Q: What does r2SCAN give for V₃Pd₆Pt₂ (#2)?
A: The volume per atom is 14.6 A^3/atom.

Task: estimate the r2SCAN result for Ni₂IrB (#63).
Answer: interband contribution to ε_2 at 0.5 eV 107, interband contribution to ε_2 at 0.75 eV 75, interband contribution to ε_2 at 1 eV 57, interband contribution to ε_2 at 1.25 eV 42, interband contribution to ε_2 at 1.5 eV 33 and interband contribution to ε_2 at 2 eV 24